(Nb$_2$O$_5$)$_{0.147}$(GeO$_2$)$_{0.153}$(Al$_2$O$_3$)$_{0.029}$(TeO$_2$)$_{0.671}$ glass by r2SCAN (remark: a learned potential made the glass) => static dielectric constant 21.1
(HfO$_2$)$_{0.592}$(La$_2$O$_3$)$_{0.211}$(Al$_2$O$_3$)$_{0.197}$ glass by r2SCAN (remark: a learned potential made the glass) => static dielectric constant 17.2
(ZnO)$_{0.658}$(In$_2$O$_3$)$_{0.235}$(Ga$_2$O$_3$)$_{0.107}$ glass by r2SCAN (remark: a learned potential made the glass) => static dielectric constant 14.2
In$_{17}$Si$_6$Sb$_{20}$Se$_{57}$ glass (at.%) by r2SCAN (remark: a learned potential made the glass) => static dielectric constant 21.9
amorphous Al53Si25B22 oxynitride with 16% N by r2SCAN (remark: a learned potential made the glass) => static dielectric constant 6.83
amorphous La53Nb33Si14 oxide by r2SCAN (remark: a learned potential made the glass) => static dielectric constant 21.1
(Al$_2$O$_3$)$_{0.389}$(SiO$_2$)$_{0.417}$(TiO$_2$)$_{0.194}$ glass by r2SCAN (remark: a learned potential made the glass) => static dielectric constant 7.90
amorphous Si36P25Zn23Al16 oxide by r2SCAN (remark: a learned potential made the glass) => static dielectric constant 5.63
amorphous Zr31Al29Hf23Ta17 oxide by r2SCAN (remark: a learned potential made the glass) => static dielectric constant 17.3
(ZnO)$_{0.582}$(Ga$_2$O$_3$)$_{0.212}$(SnO$_2$)$_{0.206}$ glass by r2SCAN (remark: a learned potential made the glass) => static dielectric constant 15.0
Al$_{0.4}$Si$_{0.4}$Ca$_{0.2}$O$_{1.011}$N$_{0.393}$ glass by r2SCAN (remark: a learned potential made the glass) => static dielectric constant 8.57
(TiO$_2$)$_{0.837}$(La$_2$O$_3$)$_{0.163}$ glass by r2SCAN (remark: a learned potential made the glass) => static dielectric constant 28.8
amorphous In75Sn25 oxide by r2SCAN (remark: a learned potential made the glass) => static dielectric constant 16.3
Ga$_{16}$Ge$_{20}$Se$_{64}$ glass (at.%) by r2SCAN (remark: a learned potential made the glass) => static dielectric constant 10.3
non-crystalline Hf0.77Al0.23OxNy (N/(N+O) = 0.05) by r2SCAN (remark: a learned potential made the glass) => static dielectric constant 17.2
H$_{30}$Si$_{30}$N$_{21}$C$_{19}$ glass (mass density 1.930 g cm⁻³) by r2SCAN (remark: a learned potential made the glass) => static dielectric constant 5.59
Al$_{0.43}$B$_{0.31}$Si$_{0.18}$Ba$_{0.08}$O$_{0.874}$N$_{0.45}$ glass by r2SCAN (remark: a learned potential made the glass) => static dielectric constant 8.05
(HfO$_2$)$_{0.56}$(ZrO$_2$)$_{0.28}$(SiO$_2$)$_{0.16}$ glass by r2SCAN (remark: a learned potential made the glass) => static dielectric constant 17.2
Y$_{0.46}$Hf$_{0.38}$Al$_{0.16}$O$_{0.935}$N$_{0.503}$ glass by r2SCAN (remark: a learned potential made the glass) => static dielectric constant 19.5
(TiO$_2$)$_{0.496}$(Nb$_2$O$_5$)$_{0.233}$(Al$_2$O$_3$)$_{0.226}$(Ta$_2$O$_5$)$_{0.045}$ glass by r2SCAN (remark: a learned potential made the glass) => static dielectric constant 19.7
amorphous B60Mg22Zr18 oxide by r2SCAN (remark: a learned potential made the glass) => static dielectric constant 8.54
(TiO$_2$)$_{0.795}$(La$_2$O$_3$)$_{0.12}$(Nb$_2$O$_5$)$_{0.084}$ glass by r2SCAN (remark: a learned potential made the glass) => static dielectric constant 27.1
Ge$_{39}$P$_{12}$Se$_{27}$S$_{22}$ glass (at.%) by r2SCAN (remark: a learned potential made the glass) => static dielectric constant 15.5
(SnO$_2$)$_{0.64}$(SiO$_2$)$_{0.2}$(ZnO)$_{0.16}$ glass by r2SCAN (remark: a learned potential made the glass) => static dielectric constant 12.0
Si$_{0.59}$B$_{0.41}$O$_{1.013}$N$_{0.522}$ glass by r2SCAN (remark: a learned potential made the glass) => static dielectric constant 4.81
In$_{13}$Sb$_{17}$Te$_{31}$Se$_{39}$ glass (at.%) by r2SCAN (remark: a learned potential made the glass) => static dielectric constant 25.8
Si$_{82}$H$_{18}$ glass (mass density 2.319 g cm⁻³) by r2SCAN (remark: a learned potential made the glass) => static dielectric constant 14.8
amorphous Ta52Zn19Ti17Ge12 oxide by r2SCAN (remark: a learned potential made the glass) => static dielectric constant 18.0
amorphous Al74Mg18Hf8 oxide by r2SCAN (remark: a learned potential made the glass) => static dielectric constant 10.3
Al$_{0.7}$Hf$_{0.13}$Si$_{0.09}$La$_{0.08}$O$_{1.447}$N$_{0.109}$ glass by r2SCAN (remark: a learned potential made the glass) => static dielectric constant 10.2
Si$_{43}$C$_{15}$N$_{42}$ glass (at.%, mass density 2.741 g cm⁻³) by r2SCAN (remark: a learned potential made the glass) => static dielectric constant 9.69
(Ta$_2$O$_5$)$_{0.333}$(TiO$_2$)$_{0.36}$(HfO$_2$)$_{0.307}$ glass by r2SCAN (remark: a learned potential made the glass) => static dielectric constant 23.4